Computed values

At the r2SCAN+rVV10 level, a (110)-oriented NbTe₂I₂ surface [C2/m, monoclinic] shows a surface energy of 0.21 J/m2.

At the r2SCAN meta-GGA level, Hf₂N₂Te [P6₃/mmc, hexagonal] shows a formation energy of -1.31 eV/atom.

At the HSE06 hybrid DFT level, Cu₂Ga₂W₃MoO₁₆ [Pc, monoclinic] shows a calculated band gap with spin-orbit coupling of 1.50 eV, a density of 7.36 g/cm³ and an energy above competing phases of 56 meV/atom.

At the r2SCAN meta-GGA level, the vanadium chromium ruthenium telluride V₄CrRu₆Te [I4/mmm, tetragonal] shows a formation energy of -0.22 eV/atom.